Calculated properties

According to r2SCAN molecular dynamics, one impact of a neutral 5 eV H atom on bare m-HfO2(-111) surface (incidence: normal, impact parameters: 0.80 Å (O, 1.2 Å deep) and 1.59 Å (Hf, 1.2 Å deep), slab temperature: 0 K, depth origin: topmost host atom, positive downward) (remark: one trajectory, not a mean) has a depth of the incident particle at 235.2 fs of 3.22 angstrom.
According to RPBE//rev-vdW-DF2, the elementary step *SiI3N(C(CH3)(NCH(CH3)2))(CH(CH3)2) → *iPr-amd + *SiI3 on CoSi2(110) (Co/Si-terminated) (iPr-amd: N,N'-diisopropylacetamidinate) has an energy of the activated complex relative to the reactant in the gas phase of 2.34 eV.
At the CCSD(T)//ωB97X-D3(BJ) level, the gas-phase reaction of Pt(CH3)2(CO)2 with CH3OH giving the oxidative-addition product PtH(CH3O)(CH3)2(CO)2 (remark: the same calculation in ωB97M-V missed its lab check on transition metals' reaction enthalpies; the path may end in a higher isomer of the product) shows an enthalpy of reaction at 298 K of 114.7 kJ mol⁻¹.
According to r2SCAN on HSE06 geometries, vanadium (V, which isn't a vacancy) on Al's site in wurtzite AlN (P63mc) (charge +1, spin 1/2, about Cs symmetry, nucleus: Al with 4 N at 1.87 to 1.93 Å, 3.07 Å from the atom with the most spin, mean of 2 alike) (remark: sensitive to the k-mesh) has a ²⁷Al quadrupolar coupling constant of 5.77 MHz and a ∫(ρ↑ − ρ↓) dV over the atom's Voronoi cell of 0.004 electrons.
At the optB88-vdW//rev-vdW-DF2 level, *Ir(CH2CH) → *Ir + *CH2CH on Ir(100) (remark: this method puts whole depositions too far uphill) shows a Δ_rE for separately adsorbed species of -0.15 eV.
At the LAK on r2SCAN geometries level, an In atom (bonded to 5 O; 3.40 Å from the defect) at interstitial H (charge -1; as H on metal; nearest metals Zn at 1.6 Å, Zn at 1.8 Å, Zn at 2.5 Å, In at 2.9 Å and Zn at 3.3 Å) in In-Zn-O in the amorphous phase (In:Zn at. ratio 1:2) (remark: such values missed their lab check, which had only other elements; a learned potential made the glass; usually not the lowest form at this charge) shows a ¹¹⁵In quadrupolar coupling constant C_Q of 113 MHz.
At the DLPNO-CCSD(T)/CBS//B3LYP-D4 plus ωB97M-V/SMD solvation level, the aqueous cleavage of the Si-Si bond of SiF3-SiH2SiH3 (a cluster model of silicon) by F⁻ (3 further explicit waters, etchant at 1 mol/L, associative path) (remark: this method missed its lab check) shows a relative Gibbs energy of intermediate 1 (adduct, 25 °C, separated reactants = 0) of -23.1 kJ mol⁻¹, a free energy of the second transition state (formation of the Si–O bond) relative to the isolated reactants at 25 °C of 3.3 kJ mol⁻¹, a relative Gibbs energy of the adduct INT2 (25 °C, separated reactants as zero) of 0.7 kJ mol⁻¹, a ΔG(TS3) vs. separated reactants, Si–Si bond breaking, T = 25 °C of 52.8 kJ mol⁻¹, a Gibbs free energy of intermediate 3 (bond cleaved, new group on the central atom) relative to the separated reactants at 25 °C of 27.3 kJ mol⁻¹ and a G(TS4) − G(separated reactants) at 25 °C (TS4 involving 2 H transfers) of 29.6 kJ mol⁻¹.
According to PBE0-D3(BJ)//ωB97X-D3(BJ), the protolytic ligand substitution of ZrCl4(g) with (CH3)3CNH2(g) that produces Zr((CH3)3CNH)Cl3(g) and releases HCl(g) (remark: the same calculation in ωB97M-V missed its lab check on activation energies; the saddle lies below the separated products) has an activation enthalpy at 298 K relative to the separated reactants on the singlet surface of 52.2 kJ mol⁻¹.
According to PBEsol ΔSCF on r2SCAN+rVV10 geometries, a surface Ga atom (bonded to 3 O, and to C of the adsorbate; 0.1 Å above the adsorbate-free surface's top heavy atom) beside reacted GaMe3 (split into C2H6Ga (on O) and CH3 (on Ga)) on clean β-Ga2O3(010) slab (θ = 0.73 nm⁻²) (remark: its lab check passed, but had no case like this; the surface is metastable, as it has a lower form; its calibration, in a metal, may not carry over; other products may be lower) has a Ga 2p3/2 binding energy (referenced to the vacuum level of the adsorbate-free surface, calibrated to one measured line) of 1122.51 eV.
According to DD-r2SCAN, Sc on Hf's site in HfZrO4 (Pc) (net spin 2 μB at charge +1 and 1 μB at charge 0) (remark: the same atoms are lower as another defect; such values missed their lab check) has a ħΩ (charge +1, +1/0 configuration coordinate) of 34 meV, a reorganisation energy λ for q = 0, starting at the q = +1 equilibrium geometry of 1.33 eV, a S_HR in charge state 0, from the geometry of charge state +1 of 31, a ħΩ (charge 0, +1/0 configuration coordinate) of 37 meV and an emission FWHM at 0 K for electron capture in charge state +1 of 0.57 eV.
At the HSE06 hybrid DFT level, an O vacancy near the interface of amorphous ZrO2 on amorphous Al2O3 (0.6 Å into the amorphous ZrO2 from interface 1, total charge 0, reaction: the O vacancy + H2 → 2 H on its cations) (remark: one path at one site in one model; the H2 is bound to the site; an end point may not be fully relaxed; the start is hardly a minimum; the climb out of an intermediate well exceeds this barrier; more than one step, with one saddle converged; not checked against measurements) shows an activation energy of the forward reaction of 0.02 eV.
At the HISS level, C(O) in alpha-alumina (M_tot = 0 μ_B at q = +4, M_tot = 1 μ_B at q = +3) (remark: it has rearranged away from the named sites; the same atoms are lower as another defect; an unsure charge correction; such values missed their lab check) shows an emission FWHM at 0 K for electron capture in charge state +4 of 0.89 eV.